Computed values

1. (110) orthorhombic ordered Si₀.₅Ge₀.₅ surface (space group Fmmm, #69), 12.7 Å film, hydrogen-capped: HSE electron affinity 3.5 eV
2. (112̄0) rhombohedral In₃Ga₂PSb₄ surface (space group R3m, #160), 8.8 Å film: r²SCAN VBM depth below vacuum 4.9 eV
3. Mg₂Ir₃Sb, slab cut parallel to the (101̄0) plane, about 8 Å thick (on the ordered crystal's own axes), with In for the outermost Mg: optB88-vdW work function Φ 4.7 eV
4. tetragonal MgAg₆Al (space group P4/mmm, #123), neutral point defect v(Ag) (site 1 of 2), 32-atom cell: r²SCAN D(E) averaged from about 0.4 eV below to about 0.4 eV above E_F 0.287 states/eV per atom
5. CuBiO2 (space group C2/m), (010) surface, 9.0 Å film: HSE mean nearest-neighbour (NN) spacing 1.883 angstrom, slab thickness between the outermost nuclei 7.255 angstrom, minimum nearest-neighbour distance 1.799 angstrom
6. PtBiSb (space group P213): GGA-PBEsol D(E) averaged from about 0.4 eV below to about 0.4 eV above E_F 0.288 states/eV per atom
7. Ni₃GaTe₂, point defect Sn(Ga) in a sheet, 25% Sn: r²SCAN work function Φ 4.4 eV
8. tetragonal BeZnSi₂As₄ (space group I4̄, #82), point defect In(Zn), 1 in 4: GGA-PBEsol theoretical widest band gap in the vicinity of the Fermi level 1.033 eV, theoretical electronic gap between occupied and empty levels 0.000 eV
9. Ag2V3S6Te (space group P-62m), (10-10) surface, 4.7 Å film: LDA D(E) averaged from about 0.2 eV below to about 0.2 eV above E_F 0.582 states/eV per atom
10. (110) tetragonal Y₅RhAu₄ surface (space group P4/mmm, #123), 7.5 Å film: HISS (remark: doubtful: it includes the strain energy of another functional's geometry) surface energy σ 1.1 J/m^2
11. tetragonal WMoRhAl₅ (space group P4/mmm, #123), point defect Si(Al) (next to 6 Al, 2 Mo, 2 Rh and 2 W), 1 in 20: r2SCAN+SOC (remark: doubtful: it includes the strain energy of another functional's geometry) energy of substitution 0.2 eV
12. orthorhombic CoNiGe (space group Pmc2₁, #26): GGA-PBEsol a 3.770 angstrom, b 7.160 angstrom, cell length c 4.998 angstrom
13. monoclinic ZrPt₂Se₅Te (space group Cm, #8), two-dimensional crystal, 3 layers: rVV10 energy of cleavage 0.4 J/m^2
14. triclinic Sn₈Ge₂S₉Se (space group P1, #1), neutral point defect Sn(S) (site 5 of 9), 40-atom cell: MS-B86bl theoretical electronic gap between occupied and empty levels 0.000 eV
15. Ti5In2Bi (space group I4/mmm): r²SCAN formation energy per atom -0.2 eV/atom
16. orthorhombic Co₅GaBC (space group Imm2, #44): r²SCAN (remark: doubtful) incompressibility 202 GPa
17. YHfP₂, slab cut parallel to the (112̄0) plane, about 8 Å thick (on the ordered crystal's own axes): r²SCAN work function Φ 3.7 eV
18. orthorhombic Sc₂S₂BrI (space group Pmm2, #25): HSE06+D3 theoretical electronic band gap 2.8 eV
19. Hf6ZrN7 (space group C2/m), neutral H interstitial, 42-atom cell, from the pure elements: r²SCAN defect formation enthalpy ΔH_f 1.3 eV
20. tetragonal KAgC₂ (space group P4/mmm, #123): GGA-PBEsol theoretical electronic band gap 2.2 eV
21. monoclinic Hf₃ZrS₇Se (space group Pm, #6), vanadium substituting for hafnium (site 2 of 3), 1 in 6: r2SCAN+D3(BJ) energy of substitution 3.1 eV
22. (010) orthorhombic V₂FePt₃ surface (space group Cmmm, #65), 22.6 Å film: GGA-PBEsol (remark: not the ground state; doubtful) D(E) averaged from about 0.2 eV below to about 0.2 eV above E_F 1.106 states/eV per atom, spin polarisation of the electronic states near the Fermi level -3.13 %, highest spin magnetic moment among all atomic sites 2.333 Bohr magnetons
23. NpPd2Si2 (space group I4/mmm): PBEsol+SOC (remark: not the ground state) D(E) averaged from about 0.4 eV below to about 0.4 eV above E_F 1.436 states/eV per atom, highest spin magnetic moment among all atomic sites 3.092 Bohr magnetons, magnitude of the largest atomic orbital magnetic moment 3.138 Bohr magnetons
24. rhombohedral RhPdO₂ (space group R3̄m, #166): PBEsol+DMFT largest persistent d-electron local moment in the paramagnet 0.115 Bohr magnetons, largest instantaneous d-shell magnetic moment 1.033 Bohr magnetons, quasiparticle mass enhancement 1.284